Calculations on AlAuLu₂Se₅ (P3m1) with rev-vdW-DF2 yield a density of 7.529 g/cm³, a mean distance to the nearest neighbour of 2.687 Å, a lattice constant a of 3.964 Å, a lattice constant c of 15.71 Å and a mean distance from the Lu site to its 6 nearest neighbours of 2.816 Å. Calculations on ZrHfS₄ (P2/m) (+2% (100) biaxial strain, out-of-plane dimension fixed) with SevenNet-0+D3(BJ) (machine-learned potential) yield an energy relative to the unstrained cell of 8.956 meV/atom and a mean in-plane stress, positive in tension of 3.191 GPa.